DFT results

* TiPdSi (titanium palladium silicide) (P-62m): LDA DOS within ~0.2 eV of E<sub>F</sub> 0.578 states/eV per atom
* HfPtS<sub>4</sub> (hafnium platinum sulfide) (P-3m1), (0001) in-plane biaxial strain of +2%: optB88-vdW softest optical mode frequency at q = 0 (negative if unstable) 37.75 cm⁻¹
* AlInSiS (Cc): r²SCAN max. Γ phonon freq. (computed cell) 468.5 cm⁻¹, mixing enthalpy with respect to I-42d Al<sub>2</sub>SiS and I-42d In<sub>2</sub>SiS -10.65 meV/atom
* Sr<sub>2</sub>Ag<sub>2</sub>PAs (P-6m2), P = 2 GPa: r²SCAN softest optical mode frequency at q = 0 (negative if unstable) 65.87 cm⁻¹